[HSE] CdHg2Te3 (space group No. 9): calculated direct band gap = 0.48 eV, calculated electronic band gap Eg with SOC included = 0.17 eV, calculated lowest direct bandgap including spin-orbit interaction = 0.17 eV
[r²SCAN] IrRh6Ti (space group No. 225): formation energy from the elements = -0.37 eV per atom
[r²SCAN] AuIrCa2 (space group No. 123): average imaginary part of the interband relative permittivity (800–2500 nm) = 33
[r²SCAN] CuNi2Ba (space group No. 166): Bader partial charge averaged over Ba sites = 1.15 e, Bader partial charge averaged over Ni sites = -0.42 e, Bader partial charge averaged over Cu sites = -0.32 e